Computed values

## BiSbS<sub>3</sub>, atomically thin sheet
HSE06@PBE results
remark: doubtful
ionisation energy: 6.4 eV

## gallium(II) telluride, atomically thin sheet, ε<sub>yy</sub> = +4%, other strain components zero, y in-plane and ⊥ shortest lattice vector
PBEsol results
ionisation energy: 5.2 eV

## zinc(II) oxide, atomically thin sheet, ε<sub>biax</sub> = +0.75% in plane
PBE+D4+U results
ionisation energy: 4.6 eV

## ZrSn3S8, sheet, +1.2% biaxial strain in its plane
rSCAN results
ionisation energy: 7.1 eV

## SnPtHf<sub>2</sub>S<sub>8</sub>, atomically thin sheet
LDA results
ionisation energy: 6.4 eV

## GeSSe, atomically thin sheet, ε<sub>biax</sub> = -2% in plane
HSE06+D3(BJ) results
remark: doubtful
ionisation energy: 6.0 eV

## WMoS4, sheet, +3.2% uniaxial strain along a shortest lattice vector
HSE06@PBE results
ionisation energy: 6.0 eV

## bismuth(III) telluride, atomically thin sheet, ε<sub>biax</sub> = +0.5% in plane
PBE0@PBE results
ionisation energy: 6.0 eV

## Sn2N2ClBr, sheet
HSE06 results
remark: doubtful
ionisation energy: 7.9 eV

## MoTe2, sheet
HSE06 results
ionisation energy: 5.2 eV

## AsSbSTe2, sheet
LDA results
remark: doubtful
ionisation energy: 6.0 eV

## Bi<sub>2</sub>SrTe<sub>4</sub>, atomically thin sheet
PBEsol results
ionisation energy: 5.6 eV

## ScSb3Se2Te4, sheet, +4.8% uniaxial strain in its plane, at right angles to a shortest lattice vector
PBEsol results
remark: doubtful
ionisation energy: 5.0 eV

## Mo<sub>2</sub>WS<sub>6</sub>, atomically thin sheet
HSE06 results
ionisation energy: 6.3 eV

## BiSb<sub>3</sub>Te<sub>6</sub>, atomically thin sheet
PBEsol results
ionisation energy: 5.2 eV

## PtSnSe<sub>4</sub>, atomically thin sheet
PBEsol results
ionisation energy: 5.9 eV